DFT results

| Crystal | Space group | Case | Theory | Remark | Result |
|---|---|---|---|---|---|
| Mo | Im-3m | free-standing 0.63 nm thick (100) film, 4 atomic layers, with 10.1 N atoms/nm² adsorbed in an ordered layer on the top face, 300 K, current along [011] | PBEsol on rescaled r2SCAN geometries | not checked against measurements; functionals differ widely on its moments | ballistic conductance per width 10.7 G₀/nm; ballistic conductance per cross-sectional area 1.33 ×10¹⁵ S/m²; ratio to the bulk's ballistic conductance per area 1.08; ratio to the bulk's conductivity (at the same constant relaxation time) 0.524; share of the ballistic conductance in the majority spin channel 54 %; ratio to the clean film's ballistic conductance (along the same crystal direction) 1.08 |
| cubic Cu | Fm-3m | isolated 5.01 nm thick (100) slab, 28 atomic layers, 300 K, current along [011] | DFT-r2SCAN | not checked against measurements | ballistic conductance per width 75.5 G₀/nm; ballistic conductance per cross-sectional area 1.17 ×10¹⁵ S/m²; ratio to the bulk's ballistic conductance per area 0.995; ratio to the bulk's conductivity (at the same constant relaxation time) 0.965 |
| cubic Co | Fm-3m | isolated 0.4 nm thick (111) slab, 2 atomic layers, 300 K, current along [1-21] | DFT-PBEsol | not checked against measurements | ballistic conductance per width (Fermi level shifted by -0.2 eV) 7.25 G₀/nm; ballistic conductance per width (Fermi level shifted by -0.1 eV) 6.92 G₀/nm; ballistic conductance per width (Fermi level shifted by +0.1 eV) 6.30 G₀/nm; ballistic conductance per width (Fermi level shifted by +0.2 eV) 6.05 G₀/nm |
| cubic intermetallic RuAl | Pm-3m | isolated 1.05 nm thick (110) slab, 5 atomic layers, with 7.9 Cl atoms/nm² adsorbed in an ordered layer on the top face, 300 K, current along [001] | RPBE on rescaled r2SCAN geometries | not checked against measurements; functionals differ widely on its moments; the adsorbed atoms are so close that they probably repel and overlap | ballistic conductance per width 15.7 G₀/nm; ballistic conductance per cross-sectional area 1.14 ×10¹⁵ S/m²; ratio to the bulk's ballistic conductance per area 0.919; ratio to the bulk's conductivity (at the same constant relaxation time) 0.619; ratio to the clean film's ballistic conductance (along the same crystal direction) 1.02 |
| cubic intermetallic Al3Sc | Pm-3m | isolated 1.02 nm thick (100) slab, 5 atomic layers, both faces Al-terminated, with 6 N atoms/nm² adsorbed in an ordered layer on the top face, 300 K, current along [011] | DFT-r2SCAN | not checked against measurements | ballistic conductance per width (Fermi level shifted by -0.2 eV) 7.64 G₀/nm; ballistic conductance per width (Fermi level shifted by -0.1 eV) 6.79 G₀/nm; ballistic conductance per width (Fermi level shifted by +0.1 eV) 5.17 G₀/nm; ballistic conductance per width (Fermi level shifted by +0.2 eV) 4.90 G₀/nm |
| Ir | Fm-3m | free-standing 1.09 nm thick (110) film, 8 atomic layers, with 9.5 N atoms/nm² adsorbed in an ordered layer on the top face, 300 K, current along [1-10] | DFT-r2SCAN | not checked against measurements; the adsorbed layer is unstable against desorbing as molecules | ballistic conductance per width (Fermi level shifted by -0.2 eV) 20.1 G₀/nm; ballistic conductance per width (Fermi level shifted by -0.1 eV) 19.8 G₀/nm; ballistic conductance per width (Fermi level shifted by +0.1 eV) 19.9 G₀/nm; ballistic conductance per width (Fermi level shifted by +0.2 eV) 19.2 G₀/nm |
| cubic intermetallic NiAl | Pm-3m | isolated 1.21 nm thick (110) slab, 6 atomic layers, with 8.6 Cl atoms/nm² adsorbed in an ordered layer on the top face, 300 K, current along [001] | PBEsol on rescaled r2SCAN geometries | not checked against measurements; the adsorbed atoms are so close that they probably repel and overlap | ballistic conductance per width (Fermi level shifted by -0.2 eV) 13.4 G₀/nm; ballistic conductance per width (Fermi level shifted by -0.1 eV) 14.0 G₀/nm; ballistic conductance per width (Fermi level shifted by +0.1 eV) 13.8 G₀/nm; ballistic conductance per width (Fermi level shifted by +0.2 eV) 13.2 G₀/nm |
| Nb | Im-3m | free-standing 0.48 nm thick (111) film, 5 atomic layers, 300 K, current along [10-1] | PBEsol + non-self-consistent spin-orbit coupling on rescaled r2SCAN geometries | not checked against measurements | ballistic conductance per width (Fermi level shifted by -0.2 eV) 4.10 G₀/nm; ballistic conductance per width (Fermi level shifted by -0.1 eV) 3.94 G₀/nm; ballistic conductance per width (Fermi level shifted by +0.1 eV) 4.16 G₀/nm; ballistic conductance per width (Fermi level shifted by +0.2 eV) 4.47 G₀/nm |
| orthorhombic titanium silicide (TiSi2) | Fddd | isolated 2.34 nm thick (001) slab, with a the shortest axis and c the longest, 11 atomic layers, 300 K, current along [1-10] | DFT-r2SCAN | not checked against measurements | ballistic conductance per width 12.7 G₀/nm; ballistic conductance per cross-sectional area 0.419 ×10¹⁵ S/m²; ratio to the bulk's ballistic conductance per area 0.674; ratio to the bulk's conductivity (at the same constant relaxation time) 0.454 |
| NbAs | I41md | free-standing 0.45 nm thick (112) film, 4 atomic layers, unlike faces with the top one Nb-terminated, 300 K, current along [1-10] | DFT-r2SCAN | not checked against measurements; gapped, so only thermal carriers conduct and the value is very unsure | ballistic conductance per width 0.0276 G₀/nm; ballistic conductance per cross-sectional area 0.0047 ×10¹⁵ S/m²; ratio to the bulk's ballistic conductance per area 0.0839; ratio to the bulk's conductivity (at the same constant relaxation time) 0.0269 |
| cubic intermetallic IrAl | Pm-3m | isolated 4.02 nm thick (110) slab, 19 atomic layers, 300 K, current along [1-10] | PBEsol + non-self-consistent spin-orbit coupling on rescaled r2SCAN geometries | not checked against measurements | ballistic conductance per width 12.8 G₀/nm; ballistic conductance per cross-sectional area 0.247 ×10¹⁵ S/m²; ratio to the bulk's ballistic conductance per area 0.806; ratio to the bulk's conductivity (at the same constant relaxation time) 0.616 |
| W | Im-3m | free-standing 0.67 nm thick (110) film, 3 atomic layers, with 7 O atoms/nm² adsorbed in an ordered layer on the top face, 300 K, current along [1-1-1] | PBEsol on rescaled r2SCAN geometries | not checked against measurements | ballistic conductance per width (Fermi level shifted by -0.2 eV) 8.23 G₀/nm; ballistic conductance per width (Fermi level shifted by -0.1 eV) 8.19 G₀/nm; ballistic conductance per width (Fermi level shifted by +0.1 eV) 8.81 G₀/nm; ballistic conductance per width (Fermi level shifted by +0.2 eV) 9.31 G₀/nm |